1. ZnGe2S3 (space group No. 44), Ga dopant on a Ge site: the study of a defect (r²SCAN+rVV10, against HSE06's band edges) dopant E_form (mid-gap Fermi level) 1.28 eV
2. Zn2GaPN4 (space group No. 82), Li dopant on a Zn site: the study of a defect (r²SCAN, against HSE06's band edges, with one trapped carrier's self-interaction removed) dopant E_form (mid-gap Fermi level) 0.81 eV